{"formula": "Hf3ZrSe4H8", "sg": "R3m", "xc": "r2SCAN", "remark": "doubtful", "electron effective mass m* [m_0]": 0.33}
{"formula": "digallium pentatelluride (Ga2Te5)", "sg": "No. 87", "xc": "PBEsol", "remark": "doubtful", "electron effective mass m* [m_0]": 0.15}
{"formula": "Li4Cs4Se3S", "sg": "No. 8", "xc": "r2SCAN", "electron effective mass m* [m_0]": 0.36}
{"formula": "ReO3-type scandium trifluoride", "xc": "r2SCAN", "remark": "doubtful", "electron effective mass m* [m_0]": 1.65}
{"formula": "CuAg3Zn2Si2S8", "sg": "C2", "xc": "r2SCAN", "electron effective mass m* [m_0]": 0.22}
{"formula": "SnPb4S4Se", "sg": "No. 8", "xc": "LDA", "remark": "doubtful: the gap is so narrow that the bands may be inverted", "electron effective mass m* [m_0]": 0.14}
{"formula": "Fr2RbLuF6", "sg": "Fm-3m", "xc": "PBEsol", "electron effective mass m* [m_0]": 0.40}
{"formula": "AgAlSeS", "sg": "I212121", "xc": "PBEsol", "electron effective mass m* [m_0]": 0.17}
{"formula": "Ga2TeS", "sg": "P-3m1", "case": "sheet, 1 layer", "xc": "LDA", "electron effective mass m* [m_0]": 0.19}
{"formula": "ZnCd4S5", "sg": "No. 160", "xc": "LDA", "electron effective mass m* [m_0]": 0.12}
{"formula": "V2SeS3N6Cl4", "sg": "No. 1", "xc": "rev-vdW-DF2", "remark": "doubtful", "electron effective mass m* [m_0]": 5.17}
{"formula": "Ga2NP", "sg": "P1", "xc": "LMBJ", "electron effective mass m* [m_0]": 0.21}